Calculated properties

compound, symmetry, system, theory, remark, result
tetragonal PTO, P4mm, C_i center, DD-RSH-CAM, a lower state may be missing; a further charge may be stable; this method missed its lab check, most positive stable charge state 4 e; lowest thermodynamically stable charge state -2 e
alpha-arsenic tritelluride, -, "Zn_As center, on the 4i site with 6 Te neighbours at a mean 2.88 Å", DD-RSH-CAM, this method missed its lab check, most positive stable charge state 0.00 e; lowest thermodynamically stable charge state -1 e
zinc-blende boron phosphide, F-43m, Si_P center, r2SCAN with HSE06 band edges, this method missed its lab check, most positive stable charge state 0.00 e; lowest thermodynamically stable charge state -1 e
MgO, Fm-3m, Cr on Mg's site, DD-RSH-CAM, this method missed its lab check, most positive stable charge state 2 e; lowest thermodynamically stable charge state -1 e
Nb_Hf in free-standing monolayer 1T-HfS2, -, -, HSE, -, maximum stable charge state 1 e; minimum stable charge state -1 e
B-niobium(V) oxide, -, Ga_Nb center, r2SCAN with HSE06 band edges, a further charge may be stable, most positive stable charge state 0.00 e; lowest thermodynamically stable charge state -2 e
"In at the Sn site of monolayer SnS in its puckered, phosphorene-type phase (free-standing)", -, -, HSE, -, maximum stable charge state 1 e; minimum stable charge state -1 e
rhombohedral indium gallium zinc oxide, R3m, Ir_In center, HSE, -, most positive stable charge state 2 e; lowest thermodynamically stable charge state 0.00 e
N on S's site in free-standing monolayer WS2 (2H) under 2% biaxial tension, -, -, HSE, -, maximum stable charge state 0.00 e; minimum stable charge state -1 e
rhombohedral bismuth(III) telluride, -, H_i center, DD-RSH-CAM, a lower state may be missing; this method missed its lab check, most positive stable charge state 1 e; lowest thermodynamically stable charge state -1 e
α-aluminum oxide, -, Zr_Al center, HSE, this method missed its lab check, most positive stable charge state 1 e
rhombohedral YOF, R-3m, Ta on Y's site, DD-RSH-CAM, -, most positive stable charge state 2 e
zinc-blende CdS, F-43m, As on S's site, HSE, a charge may not be stable; a further charge may be stable; not checked against measurements, most positive stable charge state 5 e
tetragonal GeSi3, P-4m2, "Ga_Si center, an ordered alloy, on the 2g site with 2 Si + 2 Ge neighbours at a mean 2.38 Å", DD-RSH-CAM, this method missed its lab check, most positive stable charge state 0.00 e; lowest thermodynamically stable charge state -1 e
zinc-blende AlAs, F-43m, Mn on Al's site, r2SCAN with HSE06 band edges, a further charge may be stable; this method missed its lab check, most positive stable charge state 0.00 e; lowest thermodynamically stable charge state -1 e
yttrium aluminum garnet (Y3Al5O12), -, Ge_Y center, r2SCAN with HSE06 band edges, a further charge may be stable; this method missed its lab check, most positive stable charge state 1 e; lowest thermodynamically stable charge state -1 e
zincite (zinc(II) oxide), -, Ga_Zn center, r2SCAN with HSE06 band edges, a further charge may be stable; this method missed its lab check, most positive stable charge state 1 e; lowest thermodynamically stable charge state 0.00 e
bixbyite In2O3, Ia-3, interstitial K, HSE, a lower state may be missing; this method missed its lab check, most positive stable charge state 1 e; lowest thermodynamically stable charge state 0.00 e
rhombohedral germanium monotelluride, -, Cr_Ge center, DD-RSH-CAM, a charge may not be stable; this method missed its lab check, most positive stable charge state 0.00 e; lowest thermodynamically stable charge state -1 e
cubic diamond (carbon), -, Nb_C center, HSE, -, most positive stable charge state 1 e; lowest thermodynamically stable charge state -1 e
zinc-blende aluminium phosphide, -, W_i center, HSE, a lower state may be missing; a charge may not be stable; this method missed its lab check, most positive stable charge state 3 e
zinc-blende indium(III) arsenide, -, Ag_i center, HSE, a lower state may be missing; this method missed its lab check, most positive stable charge state 1 e; lowest thermodynamically stable charge state 0.00 e
gamma-indium monoselenide, -, "N_Se center, on the 3a site with 3 In neighbours at a mean 2.65 Å", r2SCAN+rVV10 with HSE06 band edges, this method missed its lab check, most positive stable charge state 0.00 e; lowest thermodynamically stable charge state -1 e
orthorhombic disilicon dinitride oxide, Cmc21, S_O center, HSE, -, most positive stable charge state 1 e; lowest thermodynamically stable charge state -2 e